SOGGA run on tetragonal titanium orthosilicate in I4_1md finished: electron band mass = 1.84 m0
OFR2 run on rhombohedral YScAsTe in R3m finished: cell volume per atom = 24.3 Å3/atom
PBEsol run on orthorhombic RuNiGaMg in Pmmm finished: N(E) within ~0.2 eV of EF = 0.477 states/eV per atom, avg. Fermi velocity vF = 4.234 10⁵ m/s, G_VRH = 85.12 GPa, Hill-averaged Young's modulus = 216.7 GPa, directionally averaged bare plasma frequency = 4.789 eV, ρ × λ (directional average) = 12.57 10⁻¹⁶ Ω m²
PBEsol run on Zr5V in C2/m finished: lowest zone-centre optic mode frequency (negative when imaginary) = -39.91 cm⁻¹
TM run on tungsten, +1% strain along [111], no Poisson relaxation finished: product of resistivity and electron mean free path in the ab plane = 9.009 10⁻¹⁶ Ω m², ρλ along the c-axis = 9.191 10⁻¹⁶ Ω m², energy difference ΔE with respect to the unstrained lattice = 2.185 meV/atom, uniaxial stress σ (positive in tension) = 4.841 GPa
MN15-L run on cubic Ba2ZrMnO6 in Fm-3m (remark: not the ground state) finished: highest spin moment of any atom = 3.390 Bohr magnetons
LDA run on Sr3Se2Te in P-3m1 finished: heat of formation = -2.00 eV atom⁻¹
MACE-MPA-0 (machine-learned potential) run on monoclinic Ti4BO in P2/m (remark: without LO-TO splitting) finished: maximum zone-center phonon frequency (no LO-TO splitting) = 489 cm⁻¹
MS-B86bl run on tetragonal Ni3FeAl4 in P4/mmm finished: N(E) within ~0.2 eV of EF = 0.524 states/eV per atom
HSE06 run on monoclinic InGaBAlP4 in Pm finished: theoretical electronic band gap = 1.26 eV
SCAN run on tetragonal ZrPdNiSi2 in I-4m2 finished: N(E) within ~0.2 eV of EF = 0.567 states/eV per atom
PET-OMAD-S (machine-learned potential) run on Be2C3 in Pnnm, +3.6% uniaxial strain along [010] finished: cell volume per atom = 8.1 Å3/atom
r2SCAN run on monoclinic Zn2SnGe2O8 in C2/m (remark: doubtful) finished: hole effective mass mh* harmonically averaged over directions = 1.498 m0
HSE06 run on monoclinic Ba2YAg5S6 in C2/m finished: theoretical Eg (direct) = 2.297 eV
MS2 run on trigonal SnGe4Si in P3m1 finished: cell volume per atom = 24.2 Å3/atom
TASK run on rocksaline MgMoN2 finished: theoretical Eg (direct) = 1.921 eV
PBEsol run on hexagonal Sc3AlB8 in P6/mmm finished: heat of formation = -0.70 eV atom⁻¹
HSE06 run on orthorhombic BaZnCdO3 in Imm2 (remark: doubtful: it includes the strain energy of another functional's geometry) finished: BaZn2O3–BaCd2O3 mixing energy (Immm endmembers as reference) = 22.33 meV/atom
PET-OMat-S (machine-learned potential) run on tetragonal AgHg2BS4 in I-4 finished: C44 = 20.37 GPa, Poisson's ratio (Voigt–Reuss–Hill average) = 0.364, longitudinal acoustic velocity (polycrystalline average) = 3.682 km s⁻¹, polycrystalline shear wave velocity = 1.703 km s⁻¹, Debye temperature (elastic) = 205.8 K
B1WC run on rhombohedral Sn3NO4F3 in R3 finished: theoretical electronic band gap = 2.74 eV
r2SCAN run on orthorhombic ordered SnS0.125Se0.75Te0.125 in Cmmm finished: cell volume per atom = 27.5 Å3/atom
HSE12 run on orthorhombic Mg3TaN3 in Cmcm, +2% equibiaxial strain in (100) finished: theoretical Eg (direct) = 0.279 eV
r2SCAN run on tetragonal BeZnSn2N4 in I-4 finished: cell volume per atom = 12.2 Å3/atom
SevenNet-l3i5 (machine-learned potential) run on monoclinic Na2CdSiSeTe3 in Cm finished: heat of formation = -0.56 eV atom⁻¹